Calculated properties

[r2SCAN+rVV10] a-Al₂O₃ with an OH site density of 7.2 sites/nm², reaction SiHCl3 → SiHCl2* + Cl*, 1.11 nm² supercell (remark: not checked against measurements; a product has no bond to the surface, and might desorb; one patch of a glass that a learned potential made; other bonds change too; the slab has a lower form): reaction energy (from the separated reactants to the adsorbed products) = -1.16 eV
[r2SCAN+rVV10] a-HfO₂ with an OH site density of 6.7 sites/nm², reaction Hf(NMe2)4 → HfC8H24N4(H)* (in which the surface's O-H bond parts, with what it took from the surface in brackets; Hf(NMe2)4 = tetrakis(dimethylamido)hafnium) at a full inhibitor layer of hexamethyldisilazane (bound by SiMe3(NHSiMe3) + H* → SiC3H9* + SiC3H11N; 2.5 per nm²), 1.19 nm² supercell (remark: not checked against measurements; a product has no bond to the surface, and might desorb; one patch of a glass that a learned potential made): reaction energy (from the separated reactants to the adsorbed products) = -0.75 eV
[r2SCAN+rVV10//rev-vdW-DF2] hydrogen-transfer step CH₃CH₂OH* + Me-amd* → CH₃CH₂O* + HMe-amd* over Ir(111), HMe-amd: N,N'-dimethylacetamidine, Me-amd: N,N'-dimethylacetamidinate (remark: not checked against measurements): reaction energy (each species adsorbed separately) = 0.19 eV
[HSE06-D3(BJ)//r2SCAN+rVV10] Si(110) slab with one H adsorbed on each Si atom of the top layer, reaction SiH4 → SiH3* + H* (opening one of the surface's Si-Si bonds), 1.25 nm² supercell (remark: not checked against measurements): reaction energy (from the separated reactants to the adsorbed products) = 0.70 eV
[rev-vdW-DF2//r2SCAN+rVV10] otherwise bare Ge(001)-(2×1), reaction PH2* → PH* + H* (decomposition of an adsorbed fragment; the group's H moves to a surface Ge atom that is bonded to its site, and its P atom bonds to a surface Ge atom that is bonded to its site) at neighbouring atoms of two dimers in one row (Ge-PH2 and Ge-H), 2.56 nm² surface cell (remark: not checked against measurements): reaction energy = -0.02 eV
[r2SCAN+rVV10//rev-vdW-DF2] bond scission of adsorbed CF₄ that gives CF₃* and F* on ruthenium (0001) (remark: not checked against measurements): reaction energy (each species adsorbed separately) = -0.81 eV
[RPBE//r2SCAN+rVV10] otherwise clean Si(001)-2×1, with one Ge atom just under the site, reaction SiH2Cl* → SiHCl* + H* (decomposition of an adsorbed fragment; the group's H moves to a surface Si atom that is three or more bonds from its site, and its Si atom bonds to a surface Si atom that is two bonds from its site) at the two atoms of one dimer (Si-SiH2Cl and Si-Cl), 2.36 nm² cell (remark: not checked against measurements; a bare dimer is flat rather than buckled in some state): reaction energy = -0.28 eV, reaction energy (to the product, at the best site found) = -0.70 eV
[ωB97M-V//r2SCAN+rVV10] methyl-functionalized amorphous SiO₂ (model of SiOCH) with 2.8 Si-CH₃/nm² and 1.4 OH/nm², reaction O-H* + SiH3(NSi2H6) → O-SiH2(NSi2H6)* + H2, 1.45 nm² supercell (remark: not checked against measurements; one patch of a glass that a learned potential made; the slab may have a lower form): reaction energy (from the separated reactants to the adsorbed products) = -1.53 eV, reaction energy (from the separated reactants to the separated products) = -1.46 eV, desorption energy of the gaseous product = 0.07 eV